formula; space group; case; functional; result; experiment
MgY2Ag; P4/mmm; -; MACE-MPA-0 (machine-learned potential); lowest optical phonon at the zone centre (negative if imaginary) 85.62 cm⁻¹; -
CdCuOS; No. 129; (100)-plane biaxial strain: +1.5%; r2SCAN meta-GGA; lowest optical phonon at the zone centre (negative if imaginary) 22.23 cm⁻¹; -
AlIn2Te2S2; No. 8; -; GGA-PBEsol; lowest optical phonon at the zone centre (negative if imaginary) 26.53 cm⁻¹; -
Mg4InGaP2N8; No. 6; -; MACE-MPA-0 (machine-learned potential); lowest optical phonon at the zone centre (negative if imaginary) 116.4 cm⁻¹; -
BaLa2ZnTe5; I4/mcm; -; PET-MAD-S 1.6 (machine-learned potential); lowest optical phonon at the zone centre (negative if imaginary) 33.18 cm⁻¹; -
Sr2NbO4; No. 139; -; HSEsol; lowest optical phonon at the zone centre (negative if imaginary) 93.73 cm⁻¹; -
MgNbCu4; F-43m; -; optPBE-vdW; lowest optical phonon at the zone centre (negative if imaginary) 81.51 cm⁻¹; -
Al2TeS4; No. 12; fixed Ga2TeS4 cell; r2SCAN+D3(BJ); lowest optical phonon at the zone centre (negative if imaginary) 47.10 cm⁻¹; -
magnesium aluminium oxide spinel; No. 227; -; GGA-PBEsol; "lowest optical phonon at the zone centre (negative if imaginary) 254.3 cm⁻¹; mean lattice thermal conductivity at 300 K 34.22 W/(m K); mean lattice thermal conductivity at 300 K with a single isotope of each element 34.64 W/(m K)"; thermal conductivity 15.1 W/(m K) (spinel, ceramic)
CdZn2O3; P3m1; -; r2SCAN meta-GGA; "lowest optical phonon at the zone centre (negative if imaginary) 28.27 cm⁻¹; mean lattice thermal conductivity at 300 K 10.31 W/(m K); lattice thermal conductivity across the c axis at 300 K 13.01 W/(m K); mean lattice thermal conductivity at 300 K with a single isotope of each element 10.83 W/(m K)"; -
Sc4SbTe4; No. 12; ε = -3% along [001], all other strain components zero; GGA-PBEsol; lowest optical phonon at the zone centre (negative if imaginary) 62.96 cm⁻¹; -
AuCd-type MoIr; -; -; MACE-MPA-0 (machine-learned potential); lowest optical phonon at the zone centre (negative if imaginary) 104.3 cm⁻¹; -
CaSc2Ni3; No. 123; -; HSE06 hybrid DFT; lowest optical phonon at the zone centre (negative if imaginary) 70.72 cm⁻¹; -
Hf2ZrC2N; No. 107; -; GGA-PBEsol; "lowest optical phonon at the zone centre (negative if imaginary) 135.2 cm⁻¹; resistivity from phonons at 300 K (in the basal plane) 13.37 μΩ cm; resistivity from phonons at 300 K (along c) 13.43 μΩ cm; electron-phonon coupling constant λ 0.380; electrons' mean free path at 300 K 10.88 nm"; -
Ca4La2AlInO2; I4/mmm; -; HSE06 hybrid DFT; lowest optical phonon at the zone centre (negative if imaginary) -25.16 cm⁻¹; -
ordered Ta0.5Nb2.5In; No. 139; -; HSE06 hybrid DFT; lowest optical phonon at the zone centre (negative if imaginary) 86.20 cm⁻¹; -